First-principles data

r2SCAN run on zinc thiogallate (space group P-42m) finished: u_rms,∥c(Zn, 298 K) = 0.098 Å, rms thermal displacement of Zn atoms normal to the c axis at 298 K = 0.108 Å, u_rms,∥c(Ga, 298 K) = 0.099 Å, rms thermal displacement of Ga atoms normal to the c axis at 298 K = 0.093 Å, u_rms,∥c(S, 298 K) = 0.095 Å, rms thermal displacement of S atoms normal to the c axis at 298 K = 0.096 Å
r2SCAN+U run on alpha-nickel pyrophosphate finished: single-axis rms displacement u_rms (Ni, 298 K) = 0.071 Å, single-axis rms displacement u_rms (P, 298 K) = 0.062 Å, single-axis rms displacement u_rms (O, 298 K) = 0.086 Å